DFT results

We ran LAK on CrF3 [R-3c] and found that its net magnetic moment is 0.75 μB/atom.

When MgZn6O7 [Imm2] (+1% biaxial strain in the (001) plane) is calculated with PBE+D3(BJ), the hole mass (harmonic mean over directions) is 0.566 m_e, the energy relative to the unstrained cell is 0.458 meV/atom and the mean in-plane stress, positive in tension is 0.610 GPa.

When Ir2PtPdSi4 [Pm, #6] is calculated with DFT-r2SCAN, the lattice constant a is 5.466 Å, the lattice constant b is 3.525 Å, the lattice constant c is 6.068 Å, the density is 11.34 g/cm³, the mean distance to the nearest neighbour is 2.409 Å and the β of the conventional cell is 90.16 °.

When TiPdAgSi [F-43m, #216] is calculated with PET-MAD-S 1.6 (machine-learned potential) (remark: without LO-TO splitting), the highest zone-center phonon frequency is 245 cm-1.

When R8 germanium is calculated with DFT-PBEsol, the density of states within about 0.2 eV of the Fermi level is 0.130 states/eV per atom, the shear modulus (Hill average) is 42.80 GPa, the Young's modulus (Hill average) is 105.3 GPa, the energy relative to the P63/mmc structure is 99.37 meV/atom, the Poisson's ratio (Hill average) is 0.230 and the Vickers hardness (empirical estimate) is 6.463 GPa. In the lab, Ge (Fd-3m) shows a shear modulus of 54.8 GPa, a Young's modulus of 138 GPa and a microindentation hardness of 800 kgf/mm² (single crystal). In the lab, Ge (phase not stated) shows a Poisson's ratio of 0.279 (73 to 420 K).

When In2NP [Pmc21, #26] (-2% uniaxial strain parallel to [100]) is calculated with SevenNet-l3i5+D3(BJ) (machine-learned potential) (remark: without LO-TO splitting), the highest zone-center phonon frequency is 468 cm-1.

When ZnTiMoO6 [Cm, #8] is calculated with MACE-MPA-0 (machine-learned potential), the bulk modulus is 87 GPa.

When MoSeTe [P-6m2, #187] is calculated with PET-OMat-S+D3(BJ) (machine-learned potential), the bulk modulus is 55 GPa.